Computed values

We ran phonons alone in r2SCAN, at 300 K on B₄NTi₃ (space group R3̄m) (spin-orbit: if heavy) and found that its phonon contribution to the electrical resistivity at 300 K at the r2SCAN level, with any spin-orbit coupling (SOC) correction included is 21.67 μΩ-cm and its electron mean free path λ at 300 K (r2SCAN, with any SOC correction) is 6.5 nm.

When Cs₆Ge₆HgTl₆ (space group R3̄) is calculated with DFT-PBEsol, the density is 6.10 g/cc and the formation energy with respect to competing phases is 69 meV/atom.

We ran DFT-r2SCAN on AlF₆Ga (space group R3̄) and found that its density is 3.94 g/cc, its formation energy with respect to competing phases is 4 meV/atom and its E_coh is 4.84 eV/atom.

We ran DFT-HSE06 on HfLaO₆Ta (space group Pna2₁) and found that its calculated direct gap E_g^dir is 5.73 eV.